First-principles data

Q: What does r2SCAN+U give for CuMgCoF₆ (C2/c) (temperature: 300 K)?
A: The lattice thermal conductivity (κ_l) along [100] is 3.9 W/(m·K), the lattice thermal conductivity κ_l in the b direction is 3.3 W/(m·K) and the lattice thermal conductivity along [001] is 2.6 W/(m·K).

Q: What does r2SCAN+U give for Cd2Mn3O8 (C2/m) (at 600 K)?
A: The lattice thermal conductivity (κ_l) along [100] is 4.2 W/(m·K), the lattice thermal conductivity κ_l in the b direction is 5.1 W/(m·K) and the lattice thermal conductivity along [001] is 6.1 W/(m·K).

Task: estimate the r²SCAN result for CoSbS₃ (Pnma) (temperature: 600 K).
Answer: lattice thermal conductivity (κ_l) along [100] 0.85 W/(m·K), lattice thermal conductivity κ_l in the b direction 3.7 W/(m·K) and lattice thermal conductivity along [001] 0.62 W/(m·K)

Q: What does r2SCAN+rVV10 give for Ba2GaBiO (P21/m) (at 300 K)?
A: The lattice thermal conductivity (k_L) is 2.1 W/(m·K), the isotopically pure κ_ph is 2.1 W/(m·K), the lattice thermal conductivity of a polycrystal with 100 nm grains is 1.5 W/(m·K), the thermal diffusivity α (lattice only) is 1.7 mm²/s, the isochoric volumetric heat capacity is 1.27 MJ/(m³ K) and the heat-capacity-weighted anharmonic phonon linewidth as a percentage of frequency is 1.8.

Q: What does r²SCAN give for CuIn₂AsS₂ (I-4m2) (temperature: 300 K)?
A: The lattice thermal conductivity (κ_l) along [100] is 6.8 W/(m·K), the lattice thermal conductivity κ_l in the b direction is 6.8 W/(m·K) and the lattice thermal conductivity along [001] is 5.0 W/(m·K).

Task: estimate the r²SCAN result for Nd₃CuSiS₇ (P6₃) (temperature: 300 K).
Answer: lattice thermal conductivity (k_L) 2.7 W/(m·K), isotopically pure κ_ph 2.7 W/(m·K), lattice thermal conductivity of a polycrystal with 100 nm grains 1.7 W/(m·K), thermal diffusivity α (lattice only) 1.6 mm²/s, isochoric volumetric heat capacity 1.71 MJ/(m³ K) and heat-capacity-weighted anharmonic phonon linewidth as a percentage of frequency 1.4

Q: What does r2SCAN+rVV10 give for BN (P-6m2) (at 300 K)?
A: The lattice thermal conductivity (κ_l) along [100] is 320 W/(m·K), the lattice thermal conductivity κ_l in the b direction is 320 W/(m·K) and the lattice thermal conductivity along [001] is 6.2 W/(m·K).
When BN (hexagonal, P63/mmc) is measured, the thermal conductivity is 400 W/(m K) (in the basal plane, 298 K, bulk, approximate) and the thermal conductivity is 3 W/(m K) (along c, approximate value).

Q: What does r²SCAN give for CeBS₃ (Pna2₁) (temperature: 300 K)?
A: The lattice thermal conductivity (k_L) is 1.4 W/(m·K), the isotopically pure κ_ph is 1.4 W/(m·K), the lattice thermal conductivity of a polycrystal with 100 nm grains is 1.0 W/(m·K), the thermal diffusivity α (lattice only) is 0.84 mm²/s, the isochoric volumetric heat capacity is 1.64 MJ/(m³ K) and the heat-capacity-weighted anharmonic phonon linewidth as a percentage of frequency is 2.7.

Q: What does r2SCAN+U give for SrW₂O₆ (C2/m) (temperature: 600 K)?
A: The lattice thermal conductivity (κ_l) along [100] is 2.7 W/(m·K), the lattice thermal conductivity κ_l in the b direction is 3.0 W/(m·K) and the lattice thermal conductivity along [001] is 1.6 W/(m·K).

Task: estimate the r2SCAN+U result for 9R-CsNiF₃ (temperature: 300 K).
Answer: lattice thermal conductivity (κ_l) along [100] 1.9 W/(m·K), lattice thermal conductivity κ_l in the b direction 1.9 W/(m·K) and lattice thermal conductivity along [001] 2.5 W/(m·K)

Task: estimate the r²SCAN result for Ca₂CrN₃ (P-1) (temperature: 600 K).
Answer: lattice thermal conductivity (κ_l) along [100] 2.2 W/(m·K), lattice thermal conductivity κ_l in the b direction 3.2 W/(m·K) and lattice thermal conductivity along [001] 3.5 W/(m·K)

Task: estimate the r²SCAN result for half-Heusler NbIrSn (temperature: 600 K).
Answer: lattice thermal conductivity (k_L) 9.6 W/(m·K), isotopically pure κ_ph 9.7 W/(m·K), lattice thermal conductivity of a polycrystal with 100 nm grains 6.2 W/(m·K), thermal diffusivity α (lattice only) 4.7 mm²/s, isochoric volumetric heat capacity 2.05 MJ/(m³ K) and heat-capacity-weighted anharmonic phonon linewidth as a percentage of frequency 0.81